## Ti4Ge3 (space group I-43d)
DFT (PBEsol) results
magnetic moment per atom: 0.00 Bohr magnetons per atom

## Nb4N5 (space group P-4m2)
r2SCAN meta-GGA results
magnetic moment per atom: 0.00 Bohr magnetons per atom